Computed values

Ta₂C (01-11)/TaN (10-10) (P-6m2) by r²SCAN+rVV10 → ideal work of separation 3.19 J/m^2, smallest cross-interface atomic separation 2.08 Å, contact potential difference -0.950 eV